DFT results

InAs (space group F-43m) doped with Pb to 1.1×10²¹ cm⁻³ (6.25% substitution of In), neutral impurity centers of point symmetry -43m, periodically repeated, lattice vectors from the r2SCAN+rVV10 pristine crystal
functional: r2SCAN
remark: not checked against measurements
mean Pb nearest-neighbour bond length: 2.768 angstrom
Pb off-center displacement: 0.00 angstrom
mean undoped-host bond length at the substitution site: 2.634 angstrom

InAs (F-43m) with Pb on 1.56% of the In sites (2.8×10²⁰ cm⁻³), periodic array of neutral dopants, at the undoped r2SCAN+rVV10 lattice, site symmetry -43m
functional: r2SCAN
remark: not checked against measurements
mean Pb nearest-neighbour bond length: 2.758 angstrom
Pb off-center displacement: 0.00 angstrom
mean undoped-host bond length at the substitution site: 2.634 angstrom